Simulation summary

According to DFT-r2SCAN, wurtzite Al0.83Sc0.17N with charge-compensating vacancies on 4.17% of cation sites and 4.17% of N sites (fully relaxed Al38Sc8N46 supercell, one special quasi-random structure) has a lattice parameter a of 3.205 Å and a unit-cell dimension along the c axis of 4.966 Å.
At the DFT-PBEsol level, wurtzite GaN alloyed with La at 41.7% of the cation sites (zero external stress, random alloy modelled by one Ga28La20N48 SQS, no domain walls) (remark: not checked against measurements) shows an e33 of 1.37 C/m2, an e31 of -0.91 C/m2, an e15 of -0.70 C/m2 and a piezoelectric modulus e31,f of a laterally clamped film of -1.64 C/m2.
At the r²SCAN+rVV10 level, imidazole adsorbed on bare TiN(100) (non-dissociative adsorption, θ = 0.86 nm⁻²) shows a Bader charge on the adsorbate (net, positive for electron loss) of -0.01 e and an adsorbate-induced work function change of -1.24 eV.
According to harmonic transition-state theory on RPBE//rev-vdW-DF2, Ni–CH3C(O)CHC(CH2)O bond cleavage in adsorbed Ni(CH3C(O)CHC(CH2)O) on Ni(111), with both fragments staying adsorbed has a log10 of the forward rate coefficient in s⁻¹ at 200 °C of 3.3, a log10 of the forward rate coefficient in s⁻¹ at 300 °C of 5.0, a log10 of the forward rate coefficient in s⁻¹ at 400 °C of 6.2 and a log₁₀(k_−1/s⁻¹), reverse step, per site with θ = 1 for each reacting adsorbate, T = 300 °C of 12.1.
At the r²SCAN+rVV10 on r²SCAN geometries level, an extra Mg atom in amorphous MgAl2O4 (charge +2, mean over cells) (remark: not checked against measurements; a learned potential made the glass) shows a ΔE‡ for 10 Å migration from the lowest-energy site of 1.92 eV.
According to ωB97M-V//ωB97X-D3(BJ), the gas-phase dissociative electron attachment e⁻ + TiF3(NMe2) → TiF2(NMe2) + F⁻ (remark: not checked against measurements) has a thermochemical threshold at 0 K of 2.38 eV.
At the rev-vdW-DF2 level, CO2 adsorbed on Si-terminated PtSi(011) (axes b < a < c) shows a minimum adsorbate–surface O–Si distance of 1.70 Å, a minimum adsorbate–surface C–Si distance of 2.00 Å and a longest intra-adsorbate O-C bond length of 1.43 Å.
According to RPBE on rescaled rev-vdW-DF2 geometries, W(100) with one W atom 4.6 Å below the surface replaced by Ag (remark: the same calculation in rev-vdW-DF2 missed its lab check on pure metals) has an Ag_W defect formation energy with chemical potentials from solid Ag and solid W of 2.66 eV.
According to PBE0-D3(BJ)//ωB97X-D3(BJ), the gas-phase dissociative electron attachment e⁻ + Sn(O)Me → SnO⁻ + CH3 (remark: not checked against measurements) has a thermochemical threshold at 0 K of 0.00 eV.
At the B2GP-PLYP-D3(BJ)//ωB97X-D3(BJ) level, the electron-impact fragmentation of Os(OH)3 gas into the positive ion Os(OH)2⁺ and the negative ion OH⁻ (remark: not checked against measurements; includes a large, rough spin-orbit shift; a ground state's spin is unsure) shows a thermochemical threshold at 0 K of 9.72 eV.
According to r²SCAN+rVV10, a neutral Sn atom on Si's site in clean Si(001)-(2×1) (periodic surface cell, 2.36 nm²) (remark: this method missed its lab check) has an E_seg(9→1), top layer, negative = favourable of -0.99 eV, a ΔE(9→2), negative when favorable of -0.30 eV, a segregation energy from the ninth to the third atomic layer (between the dimer rows), negative if favourable of -0.34 eV, a segregation energy from the ninth to the third atomic layer (under a dimer row), negative if favourable of -0.13 eV, an E_seg, 9th → 4th layer, between dimer rows (negative if favorable) of -0.26 eV and a segregation energy from the ninth to the fourth atomic layer (under a dimer row), negative if favourable of 0.13 eV.
At the ωB97M-V//ωB97X-D3(BJ) level, the gas-phase dissociation SbOBr2 → SbOBr + Br (remark: not checked against measurements) shows a bond strength (BDE, 0 K) of 1.20 eV.
At the binary-encounter-Bethe (BEB) theory on Hartree-Fock orbitals with an ωB97M-V threshold level, gaseous SeO2F (name: fluorodioxoselenium) (remark: not checked against measurements; its ionization threshold is unsure) shows a maximum total electron ionization cross section σ_max of 6.07 Å² and an electron kinetic energy at the ionisation cross-section peak (E_peak) of 104 eV.
At the DFT (LDA) level, rutile TiO2 with 2 In for Ti and 1 Mo for Ti in 8 formula units (lowest arrangement found, stress-free, space group Imm2, the ideal rutile cell's axes a ≤ b) (remark: not checked against measurements; the cell is polar, so this may be a frozen ferroelectric's response; undoped rutile TiO2 comes out much too soft; includes local shifts around the defects) shows an ionic polarisation using formal charges of 16.3 μC cm⁻².
According to HSE06 on r²SCAN geometries, an O atom (bonded to 3 Ga; 3.44 Å from the defect) at an O vacancy (charge 0; the missing O was bonded to 3 Ga; nearest metals Ga at 1.5 Å, Ga at 1.6 Å, Ga at 2.2 Å, Ga at 3.4 Å and Ga at 3.5 Å) in Ga2O3 in the amorphous state (remark: such values missed their lab check; a learned potential made the glass) has a ¹⁷O C_Q of 6.07 MHz.
At the RPBE on r²SCAN+rVV10 geometries level, single V atom on freestanding graphene with an alternating N/O-substituted divacancy of 4 rim atoms (remark: the same calculation in r2SCAN+rVV10 missed its lab check) shows a depth of the deepest binding site below the free-atom energy (positive if bound) of 3.76 eV, a transition-state energy for penetration relative to the free atom of -3.54 eV, a ΔE at the most stable site, relative to an adatom on the defect-free sheet of -3.10 eV and an energy difference between the penetration transition state and an adatom on the pristine sheet, positive if the transition state is higher of -2.88 eV.